Computed values

compound & space group & system & functional & remark & density of states within about 0.2 eV of the Fermi energy [states/eV per atom] \\
\hline
MoVTa4 & - & (110)-oriented slab, around 9 angstroms thick, outermost vanadium swapped out for niobium & TM & - & 1.058 \\
In3PAs2 & P-3m1 & (10-10) surface plane, 3.4-Å-thick slab & MS-B86bl & doubtful & 0.433 \\